* K2SrMgSb2 (Pmc21): derived from AMSET without the carriers' screening of phonons (r2SCAN's bands fitted to HSE06's, with spin-orbit coupling), and from the phonons' Boltzmann equation (r2SCAN+rVV10) peak n-type ZT at 600 K with the lattice thermal conductivity scaled from 300 K 0.221
* chalcopyrite lithium aluminum ditelluride: derived from AMSET without the carriers' screening of phonons (r2SCAN's bands fitted to HSE06's, with spin-orbit coupling), and from the phonons' Boltzmann equation (r2SCAN+rVV10) peak n-type ZT at 600 K with the lattice thermal conductivity scaled from 300 K 0.258
* YNiSb (F-43m, no. 216): derived from AMSET without the carriers' screening of phonons (r2SCAN's bands fitted to HSE06's, with spin-orbit coupling), and from the phonons' Boltzmann equation (r2SCAN+rVV10) peak n-type ZT at 600 K with the lattice thermal conductivity scaled from 300 K 0.997
* ZnIn$_3$AsSe$_4$ (P1, no. 1): derived from AMSET without the carriers' screening of phonons (r2SCAN's bands fitted to HSE06's, with spin-orbit coupling), and from the phonons' Boltzmann equation (r2SCAN+rVV10) peak n-type ZT at 600 K with the lattice thermal conductivity scaled from 300 K 0.114